Calculated properties

Calculations on Na2HgSnSe4 in I-4 with HSE06 yield a calculated E_g (direct) of 1.93 eV.

With r2SCAN+rVV10, we obtain for MgSnP2 in I-42d an E_form of -0.41 eV atom⁻¹.

With r2SCAN, we obtain for Cd2MnSnO6 in R3 a net magnetic moment μ of 0.00 μB per atom.

With r2SCAN+U, we obtain for wolframite-type NiMoO4 a mass density of 5.69 g/cm³ and a decomposition energy (negative if stable) of -65 meV per atom.

With HSE06, we obtain for CaLa2O4 in Cmce a calculated E_g (direct) of 4.99 eV, a mass density of 5.46 g/cm³ and a decomposition energy (negative if stable) of 171 meV per atom.

Calculations on ScCoGe in Pnma with r2SCAN, for the best-conducting or the mean polarisation (remark: above a zero of ε1 at 0.20 eV that is too damped to count) yield an energy of the lowest-lying plasmon mode for the most conducting or the mean polarization of 17.09 eV.

Calculations on Os2Be2Al in P4/mbm with r2SCAN, intrinsic part, bands filled at 300 K (remark: without its moments) yield a r2SCAN spin Hall conductivity with spin polarization parallel to the spin current of 157 ħ/e S/cm and a spin Hall conductivity (r2SCAN) of 100 ħ/e S/cm.

Calculations on Hf4Se in I-42d with r2SCAN yield a net magnetic moment μ of 0.00 μB per atom.

With HSE06, we obtain for In3AsSe6 in P-1 a HSE06 Fermi surface complexity factor for electrons of 1.8, a HSE06 electron effective mass along the lightest direction of 0.26 m₀, a maximum eigenvalue of the electron effective mass tensor at the HSE06 level of 0.39 m₀, a HSE06 minimum direct CB1–CB2 splitting near the CBM of 0.03 eV, an assured electron complexity factor (HSE06) of 1.8 and an assured electron density-of-states effective mass (HSE06) of 0.47 m₀.

With r2SCAN, we obtain for ordered Ga0.5Al0.5Sb in I-42d (temperature: 300) a lattice contribution to the c-axis thermal conductivity at 300 K from Boltzmann transport theory at the r2SCAN level of 40.56 W/m-K.

Calculations on DyAgO2 in R-3m with r2SCAN yield a V/N of 16.5 Å3/atom.

With r2SCAN, we obtain for Mn5Si3-type Zr5Si3 a r2SCAN resistivity of a square wire of width 8 nm at 300 K, including any spin-orbit correction of 34.0 μΩ cm, a τ_Drude (300 K, r2SCAN, SOC-corrected where applicable) of 16.2 fs, a Ziman resistivity ρ_e-ph at T = 77 K (r²SCAN plus SOC correction, if any) of 5.12 μΩ cm, a plasma frequency (r2SCAN, with any SOC correction) of 2.80 eV, a phonon-limited TCR at 300 K (r2SCAN, including any SOC correction) of 0.374 % per K and a ratio of worst-direction to best-direction resistivity in r2SCAN, after any SOC correction of 2.03.

Calculations on ilmenite-type LiNbO3 in R-3 with HSE06 yield a static dielectric constant of 23.6. When LiNbO3 (R3c) is measured, the static permittivity is 28 (single crystal, 298 K, component along modulating field).

With derived from AMSET without the carriers' screening of phonons (r2SCAN's bands fitted to HSE06's, with spin-orbit coupling), and from the phonons' Boltzmann equation (r2SCAN), we obtain for Cu2MgIn2S5 in Cm a p-type zT_max at 600 K with κ_lat extrapolated from 300 K of 0.133.

With r2SCANh, we obtain for Cd2SnO4 in Pbam a calculated E_g (direct) of 2.00 eV, a mass density of 7.70 g/cm³ and a decomposition energy (negative if stable) of -15 meV per atom.

With r2SCAN, we obtain for a (100) slab of Fe3Ag in Pm-3m a surface energy σ of 1.75 J/m^2.